With r²SCAN-D4/SMD//B3LYP-D4, we obtain for Si(OSiH<sub>3</sub>)<sub>3</sub>–OSiH<sub>3</sub> + H2O (aqueous Si–O cleavage assisted by H<sub>3</sub>PO<sub>4</sub>, SiO<sub>2</sub> cluster model) (3 further explicit waters, etchant at 1 mol/L, an alternative to the lowest path found, associative path) (remark: this method missed its lab check) a Gibbs energy barrier at 25 °C (largest rise from the reactants or any minimum reached first) of 87.9 kJ/mol.

Calculations on a Hf atom (bonded to 9 N of the surface) of the adsorbed product of the step HfCl3* → HfCl2* + Cl* (earlier: HfCl4 dissociates at its bond to Cl) on adsorbate-free β-Si<sub>3</sub>N<sub>4</sub>(0001) (coverage 0.67 per nm²) with r²SCAN on r²SCAN+rVV10 geometries (remark: the surface is metastable, as it has a lower form; the product may have lower forms; less sure, as electrons probably drifted into a level that the hole pulls down) yield a Bader charge of Hf (with the core hole, counting its charge) of 2.26 e and an adsorbate's gain of Bader electrons with the core hole (which overstates the charge transfer) of 0.97.

Calculations on a Ga atom (bonded to 4 O; 3.65 Å from the defect) at an O vacancy (charge 0; the missing O was bonded to 1 Ga and 2 Zn; nearest metals Ga at 1.5 Å, Zn at 1.7 Å, Zn at 2.8 Å, In at 3.1 Å and Ga at 3.6 Å) in low-density a-InGaZnO<sub>4</sub> model with ρ = 4.75 g·cm⁻³ with HSE06 on r²SCAN geometries (remark: such values missed their lab check; a learned potential made the glass) yield a quadrupole coupling C_Q of ⁷¹Ga of 21.0 MHz.

With LC-ωPBE-D3(BJ)/SMD//B3LYP-D4, we obtain for the aqueous cleavage of the Si-O bond of SiF3-OSi(OH)3 (a cluster model of SiO2) by water (helped by NH4⁺) (3 further explicit waters, etchant at 1 mol/L, an alternative to the lowest path found, associative path) (remark: this method missed its lab check) a Gibbs energy barrier at 25 °C (largest rise from the reactants or any minimum reached first) of 44.3 kJ/mol.

Calculations on an O atom (bonded to 3 Ga; 3.68 Å from the defect) at interstitial H (charge -1; as a hydroxyl; nearest metals Ga at 2.4 Å, Ga at 2.5 Å, Ga at 2.5 Å, Ga at 2.6 Å and Ga at 2.7 Å) in amorphous-phase Ga<sub>2</sub>O<sub>3</sub> with DFT (r2SCAN) (remark: such values missed their lab check; a learned potential made the glass; metals trap two of the electrons, and in HSE06 such forms are almost never as stable as charge +1; includes a lasting rearrangement of the glass) yield a quadrupole coupling C_Q of ¹⁷O of 3.98 MHz and a field-gradient asymmetry η of 0.08.

Calculations on O interstitial near the SiO<sub>2</sub>/Si<sub>3</sub>N<sub>4</sub> interface (1.9 Å into the amorphous SiO2 from interface 1, bonded to 2 Si at charge +2, bonded to 2 Si at charge -2) with hybrid DFT (HSE06) (remark: one site in one model) yield a net spin moment (charge state -2) of 0.00 μB, a length of the O atom's shortest bond, to Si (charge state -2) of 1.627 Å and an intrinsic atomic orbital (IAO) charge of the O atom (charge state -2) of -0.92 e.

Calculations on an AlTe/α-In<sub>2</sub>Se<sub>3</sub> heterostructure (GaSe-type monolayer on polar monolayer) (1×1 on 1×1 cells, the polar layer strained to fit, the polar layer's dipole towards GaSe-type AlTe, which lies on its fourfold side) with rev-vdW-DF2 with spin-orbit coupling (remark: not checked against measurements) yield a valence band maximum relative to the vacuum above (at Γ) of -5.174 eV, a share of the valence band maximum on layer 1 from the bottom of 100 %, a share of the valence band maximum on layer 2 from the bottom of 0.00 %, a conduction band minimum relative to the vacuum above (at Γ) of -4.276 eV, a share of the conduction band minimum on layer 1 from the bottom of 80 % and a share of the conduction band minimum on layer 2 from the bottom of 20 %.

With r²SCAN+rVV10, we obtain for isolated Mn_ad on Cl:Si(100)-(2×1) (one Si–Cl bond per dimer atom) (remark: the adatom is metastable, as it's lower once it enters or rearranges the surface; may depend on the cell and k-mesh) a distance to the nearest Cl atom (at its lowest site) of 2.70 Å, a height above the clean surface's outermost atom (at its lowest site) of -1.03 Å, a Bader charge (at its lowest site) of 1.07 e and a magnitude of its Hirshfeld spin moment (at its lowest site) of 4.88 μB.

With r²SCAN + SOC, we obtain for TaBe<sub>3</sub> in R-3m, rhombohedral (r2SCAN structure) a product ρλ of resistivity and mean free path (constant mean free path, along a) of 17.6 ×10⁻¹⁶ Ω m², a product ρλ of resistivity and mean free path (constant mean free path, along c) of 21.7 ×10⁻¹⁶ Ω m² and a product ρλ of resistivity and mean free path (constant mean free path, from the conductivity's mean over directions) of 18.8 ×10⁻¹⁶ Ω m².

Calculations on a Si atom occupying a Se lattice site (Si<sub>Se</sub>) in GeAsSe in Pnna, orthorhombic with r²SCAN+rVV10 yield a Bader charge of the Si atom (defect charge +2) of 0.68 e, a Bader charge of the Si atom (defect charge 0) of 0.48 e, a Bader charge of the Si atom (defect charge -1) of 0.27 e and a Bader charge of the Si atom (defect charge -2) of 0.34 e.

Calculations on the reaction 3 Ni(CH2CHCH2)Cp(g) + 1/2 [AlCl3]2(g) + 9/10 H2(g) → Ni3Al(s) + 24/5 CpH(g) + 3 HCl(g) with ωB97M-V with measured sublimation enthalpies and rev-vdW-DF2's formation energy of the solid (remark: this method missed its lab check) yield a reaction enthalpy at 298 K of -0.62 eV.

Calculations on H interstitial in amorphous In-Ga-Zn-O (In:Ga:Zn = 10:1:1) with hybrid DFT (HSE06) (remark: a learned potential made the glass; not checked against measurements; in r2SCAN it would probably ionise first at some sites) yield a standard deviation over sites of the lowest single-hop barrier (charge -1, H moves among the metals) of 0.42 eV.